Computed values

Crystal  Space group  Case  Functional  Remark  Result
bilayer Al2Se3 in the α-In2Se3 structure with oppositely polarized layers (tetrahedral sides inward, AcBbA BcCaB stacking)  -  stacking written from the bottom layer up, anion sites capitalized  DFT (LDA)  not checked against measurements  absolute VBM position (referenced to the vacuum above) -6.623 eV; CBM energy referenced to the top-surface vacuum level -5.246 eV
baddeleyite (zirconia)  -  tantalum at the zirconium position next to nitrogen at the oxygen position, charge -1, spin 1/2, on the O site with 4 Zr at a mean 2.21 Å, about C1 symmetry, nucleus: Zr with 7 O at 2.05 to 2.29 Å, 3.48 Å from the atom with the most spin  PBEsol on HSE06 geometries  not checked against measurements  e²qQ/h (⁹¹Zr) -20.1 MHz
cubic yttrium oxide  -  nitrogen at the oxygen position next to germanium at the yttrium position, charge +1, spin 1/2, on the Y site with 6 O at a mean 2.28 Å, about C1 symmetry, nucleus: N with 1 Ge at 1.86 Å and 3 Y at 2.54 to 2.64 Å, part of the defect and with the most spin  r²SCAN on HSE06 geometries  -  net unpaired spin inside the atomic Voronoi polyhedron 0.842 electrons
amorphous Ga-Zn mixed oxide with a molar Ga-to-Zn ratio of 1:2  -  O atom (bonded to 1 Ga and 3 Zn; 3.32 Å from the defect) at interstitial H (charge -1; as a hydroxyl; nearest metals Zn at 2.4 Å, Zn at 2.5 Å, Ga at 2.6 Å, Zn at 2.7 Å and Ga at 3.2 Å)  DFT-r2SCAN  not checked against measurements; a learned potential made the glass; the structure isn't a minimum in HSE06; metals trap two of the electrons, and in HSE06 such forms are almost never as stable as charge +1; includes a lasting rearrangement of the glass; without the cell's charged background, about 0.2 eV higher per unit of positive charge; with the core hole its sign may differ  initial-state oxygen 1s core-electron binding energy minus its mean value in the film without defects -0.12 eV; initial-state contribution to the O 1s binding energy shift, referenced to the same atom with no defect present 0.40 eV
second intermediate along the aqueous H2O2 oxidation pathway of the Ge-Se bond in GeH2(OH)-SeGeH3, a model cluster for GeSe  -  3 further explicit waters, etchant at 1 mol/L, multistep oxidation; at this point: with the bond whole after the oxidant has split  ωB97M-V/SMD//B3LYP-D4  -  Wiberg bond order (WBO) of the germanium–selenium bond to the leaving group 0.80; intrinsic atomic orbital partial charge on the central germanium atom 0.86 e; q_IAO(leaving Se) 0.58 e
bixbyite (Ia-3) In2O3 with a hydroxylated (111) face carrying bridging OH at an areal density of 3.4 nm⁻²  -  S atom (in SH; bonded to H, and to 2 In of the surface) of the adsorbed product of the step OH* + H2S → SH* + H2O, surface coverage 0.56 nm⁻²  HSE06 ΔSCF on r²SCAN+rVV10 geometries  its lab check passed, but had no case like this; the product may have lower forms  binding energy Eb of the sulfur 2p3/2 level with respect to the vacuum level of the surface without adsorbates (calibrated to one measured line) 166.47 eV
Ir(111) with a quarter monolayer of O adsorbed at fcc hollows in a (2×2) pattern  -  Cl atom (bonded to Ir of the surface) of reacted TaCl5 (split into Cl4Ta (on Ir and O) and Cl (on Ir)), surface coverage 0.98 nm⁻²  PBEsol ΔSCF on r²SCAN+rVV10 geometries  not checked against measurements; other products may be lower  ΔEB(Cl 2p3/2) + Φ(adsorbate-free surface), relative to the average over 5 Cl bonded to Ta in gaseous TaCl5 -3.26 eV
the product complex of the gas-phase silylation W((CH3)3CN)2(N(CH3)2)2 + SiH4 → W((CH3)3CN)2(N(CH3)2)(SiH3) + HN(CH3)2  -  singlet  ωB97X-D3(BJ)  -  distance between the H and N atoms that become bonded in the reaction 1.02 Å; Mayer bond order of the new H–N bond made by the reaction 0.94
first intermediate in the aqueous cleavage of the Si-As bond of SiH2(OH)-AsH2 (a cluster model of arsenic-doped silicon) by F⁻ with NH4⁺  -  3 further explicit waters, etchant at 1 mol/L, its parts already together, associative path; at this point: adduct  ωB97M-V/SMD//B3LYP-D4  -  Wiberg bond order (WBO) of the silicon–arsenic bond to the leaving group 0.90; intrinsic atomic orbital partial charge on the central silicon atom 1.03 e; q_IAO(leaving As) -0.16 e; Si-F WBO (newly formed bond) 0.37
ditantalum nitride (Ta2N)  P-31m  Ga in solid solution, chemical potentials bounded by the elemental phases or spontaneous vacancy formation, competing compounds not considered  optB86b-vdW on r²SCAN geometries  not checked against measurements  Ta-rich equilibrium activation enthalpy of interstitial diffusion, with its most stable site as the zero of energy 4.46 eV; N-rich equilibrium activation enthalpy of interstitial diffusion, with its most stable site as the zero of energy 6.00 eV
bare C54-TiSi2(001)  -  surface Ti atom (bonded to 8 Si, and to C of the adsorbate; level with the adsorbate-free surface's top heavy atom) beside reacted SiMe3F (split into C3H9Si (on Si and Ti) and F (on Ti)), coverage 0.64 per nm²  r²SCAN on r²SCAN+rVV10 geometries  the thin slab distorts; the surface is metastable, as it has a lower form; other products may be lower  ground-state partial charge on Ti from Bader analysis 1.26 e; q_Bader(Ti) with the core hole (hole charge included) 0.86 e
amorphous SiO2 with 4.1 OH per nm²  -  reaction O-H* + SiH(NMe2)3 → O-SiH(NMe2)2* + HNMe2 (first ligand exchange), 1.45 nm² cell  HSE06-D3(BJ)//r²SCAN+rVV10  r2SCAN+rVV10 missed its lab check on barriers; a higher saddle may lie on the way; a lower path may exist; one patch of a glass that a learned potential made; the saddle covers only a later part of the step; the saddle covers only part of the step  Ea,rev (from adsorbed products) 0.66 eV
hexagonal boron nitride  -  nitrogen-on-boron antisite defect next to aluminum at the boron position, at the measured lattice, charge -1, spin 1/2, about C1 symmetry, nucleus: B with 3 N at 1.48 to 1.50 Å, with the most spin  DD-PBE0 on HSE06 geometries  this charge is never the stable one; a lower, rearranged state exists  isotropic ¹¹B hyperfine coupling constant 43.4 MHz; A_dip(¹¹B) (A∥ = A_iso + 2A_dip) 20.0 MHz; e²qQ/h for ¹¹B 1.53 MHz; net unpaired spin inside the atomic Voronoi polyhedron 0.321 electrons
gaseous AlBrI2  -  name: bromodiiodoaluminium  G0W0@ωB97X-D3(BJ)//ωB97X-D3(BJ)  -  binding energy of the occupied level numbered 1 from the HOMO, degenerate sets counted once 10.0 eV
the product complex of the gas-phase protolysis Sc(acac)3 + HCl → Sc(acac)2Cl + Hacac  -  singlet; Hacac: acetylacetone (enol), acac: acetylacetonate  ωB97X-D3(BJ)  -  S_rel (298 K, 1 bar, separated reactants as zero) -137.0 J/(mol K); net charge of the first reactant fragment from Hirshfeld population analysis 0.20 e
ordered Hf0.5Zr0.5O2  Pc  silicon at the hafnium position next to nitrogen at the oxygen position, polar orthorhombic phase, Hf and Zr in alternate (001) planes, charge +2, spin 1/2, on the O site with 2 Hf and 2 Zr at a mean 2.19 Å, about C1 symmetry, nucleus: Si with 3 O at 1.64 to 1.66 Å and 1 N at 1.81 Å, part of the defect, 1.81 Å from the atom with the most spin  r²SCAN on HSE06 geometries  the isotropic part lacks core polarization  ²⁹Si isotropic hyperfine coupling constant 28.0 MHz; b(²⁹Si) (A∥ = a + 2b) 0.72 MHz